Calculated properties

PBEsol predicts that cubic Fr2NiCl6 [Fm-3m, #225] (remark: without LO-TO splitting) has a highest-frequency Γ mode without LO–TO splitting of 358 1/cm.
EAM (force field) predicts that rhombohedral Ag6Cu [R-3m, #166] (remark: without LO-TO splitting) has a highest-frequency Γ mode without LO–TO splitting of 203 1/cm.
PBEsol gives tetragonal CaPt2AlSi [P4/nmm, #129] (remark: without LO-TO splitting) a highest-frequency Γ mode without LO–TO splitting of 372 1/cm.
PBEsol predicts that cubic MgRuNiAl [F-43m, #216] (remark: without LO-TO splitting) has a highest-frequency Γ mode without LO–TO splitting of 352 1/cm.
MACE-MPA-0 (machine-learned potential) gives monoclinic Al2V2O7 [C2/c, #15] (remark: without LO-TO splitting) a highest-frequency Γ mode without LO–TO splitting of 869 1/cm.
PBEsol gives rhombohedral Ga5PAs3Sb [R3m, #160] (remark: without LO-TO splitting) a highest-frequency Γ mode without LO–TO splitting of 345 1/cm.
PBEsol gives rhombohedral Hf2GaC [R-3m, #166] (remark: without LO-TO splitting) a highest-frequency Γ mode without LO–TO splitting of 606 1/cm.
PET-OMAD-S (machine-learned potential) predicts that tetragonal Zr8Au [I4/mmm, #139] (remark: doubtful: it relaxed to a cell whose proportions differ from the given one's by over 8%; without LO-TO splitting) has a highest-frequency Γ mode without LO–TO splitting of 187 1/cm.
PET-OMat-S+D3(BJ) (machine-learned potential) gives Sr2SeBr2 [R-3m] (remark: without LO-TO splitting) a highest-frequency Γ mode without LO–TO splitting of 174 1/cm.
EAM (force field) gives tetragonal Co2PtPd [P4/nmm, #129] (remark: without LO-TO splitting) a highest-frequency Γ mode without LO–TO splitting of 276 1/cm.
MACE-MPA-0 (machine-learned potential) gives LuCuCoP2 [I-4m2] (remark: without LO-TO splitting) a highest-frequency Γ mode without LO–TO splitting of 359 1/cm.
MACE-MPA-0 (machine-learned potential) predicts that tetragonal Ru4FeGa5 [P4/mmm, #123] (remark: without LO-TO splitting) has a highest-frequency Γ mode without LO–TO splitting of 197 1/cm.